[r2SCAN+rVV10 on r2SCAN geometries] an extra Ir atom in amorphous Si4O5N2, charge +1, Fermi level at mid-gap, mean over cells' lowest sites (remark: not checked against measurements; a learned potential made the glass): solution energy referenced to bulk Ir = 3.66 eV, E_sol (ref. free Ir atom) = -3.91 eV
[r2SCAN meta-GGA] interstitially incorporated Co in amorphous GeS2, net charge -1, Fermi energy at midgap, cell average over ground-state sites (remark: not checked against measurements; a learned potential made the glass; the guest binds to a flaw of the glass in some cells): solution energy referenced to bulk Co = -0.16 eV, E_sol (ref. free Co atom) = -4.78 eV
[PBEsol on r2SCAN geometries] MoC (P-6m2), Ni on C's site, rich limits set by the pure elements or spontaneous vacancies, ignoring other compounds (remark: not checked against measurements): Ni impurity formation energy in the Mo-rich limit, referenced to bulk Ni = 4.28 eV, Ni impurity formation energy in the C-rich limit, referenced to bulk Ni = 4.73 eV
[PBEsol on r2SCAN geometries] Hf (P63/mmc), Au on Hf's site (remark: not checked against measurements): solution energy of Au relative to bulk Au = -0.64 eV
[r2SCAN meta-GGA] Mo3Si (Pm-3n), Zr on Si's site, rich limits set by the pure elements or spontaneous vacancies, ignoring other compounds (remark: not checked against measurements): Zr impurity formation energy in the Mo-rich limit, referenced to bulk Zr = 1.37 eV, Zr impurity formation energy in the Si-rich limit, referenced to bulk Zr = 2.70 eV
[RPBE on rescaled r2SCAN geometries] NbC (Fm-3m), bound Cl–vacancy pair, with the vacancy on the Nb site,, V_Nb-trapped Cl, 5 Nb/9 C coordination, host C relaxed away from lattice sites, V_Nb formation counted, referenced to Cl2(g) and pure Nb (remark: not checked against measurements; the defect's cell may have distorted, which slightly raises its energy): energy of solution ΔE_sol (ZPE not included) = 6.30 eV, heat of solution with the ZPE correction calculated in r2SCAN = 6.34 eV
[RPBE on r2SCAN geometries] Ta2N (P-31m), substitutional zirconium impurity at the tantalum site (remark: not checked against measurements): dissolution energy of Zr with elemental bulk Zr and Ta as reference states = -0.60 eV
[PBE0-D3(BJ) on r2SCAN+rVV10 geometries] GeSe2 in the amorphous state, one Kr atom, lowest-energy site in one cell, centered 3.57 Å from the nearest atom of the pristine glass, shortest contact Kr–Se 3.72 Å (remark: not checked against measurements; a learned potential made the glass): solution energy E_sol (gas-phase reference, negative = bound) = -0.29 eV
[RPBE on r2SCAN geometries] Ni2Si (Pnma), substitutional iron impurity at the nickel site, most stable of the symmetry-inequivalent sites (remark: not checked against measurements): dissolution energy of Fe with elemental bulk Fe and Ni as reference states = 0.45 eV
[r2SCAN on r2SCAN+rVV10 geometries] amorphous Nb2O5, one triplet O2 molecule, at one cell's lowest site, centred 2.87 Å from the nearest atom of the undisturbed glass, closest contact O to O 2.92 Å (remark: not checked against measurements; a learned potential made the glass; the search can miss sites where the gas takes an electron or reacts): solution energy E_sol (gas-phase reference, negative = bound) = -0.05 eV
[PBE0-D3(BJ) on r2SCAN+rVV10 geometries] MgAl2O4 in the amorphous state, one He atom, lowest-energy site in one cell, centered 2.48 Å from the nearest atom of the pristine glass, shortest contact He–O 2.54 Å (remark: not checked against measurements; a learned potential made the glass): solution energy E_sol (gas-phase reference, negative = bound) = 0.18 eV
[RPBE on r2SCAN geometries] Ta4N5 (I4/m), substitutional ruthenium impurity at the tantalum site (remark: not checked against measurements): dissolution energy of Ru with elemental bulk Ru and Ta as reference states = 3.74 eV
[r2SCAN meta-GGA] single Ni impurity atom in glassy SiOₓ with x = 1.5, net charge +2, Fermi energy at midgap, cell average over ground-state sites (remark: not checked against measurements; the glass is a bond-switching model): solution energy referenced to bulk Ni = 4.85 eV, E_sol (ref. free Ni atom) = 0.26 eV
[PBE0-D3(BJ) on r2SCAN+rVV10 geometries] Al2O3 in the amorphous state, one triplet O2 molecule, lowest-energy site in one cell, centered 2.31 Å from the nearest atom of the pristine glass, shortest contact O–Al 2.39 Å (remark: not checked against measurements; a learned potential made the glass; the search can miss sites where the gas takes an electron or reacts): solution energy E_sol (gas-phase reference, negative = bound) = 0.72 eV
[rev-vdW-DF2 on r2SCAN+rVV10 geometries] silicon-rich hydrogenated amorphous silicon nitride (SiN:H) with 13% H (modelled as Si52N56H16), one Ar atom, at one cell's lowest site, centred 2.39 Å from the nearest atom of the undisturbed glass, closest contact Ar to H 2.58 Å (remark: not checked against measurements; the glass is a bond-switching model): solution energy E_sol (gas-phase reference, negative = bound) = -0.06 eV
[RPBE on r2SCAN geometries] V2AlC (P63/mmc), Pt on C's site (remark: not checked against measurements): solution energy of Pt relative to bulk Pt and diamond = 5.11 eV